We ran r2SCAN+rVV10 on La6Sb3P2Te (C2/m, #12) and found that its E_f is -1.68 eV per atom.